Calculated properties

Formula	Space group	Method	Remark	ΔE_mix vs. P-3m1 CaLaAl2Si2 and P-3m1 CaYAl2Si2 [meV per atom]
Al4YLaCa2Si4	C2/m, monoclinic	BEEF-vdW	doubtful: it includes the strain energy of another functional's geometry	6.135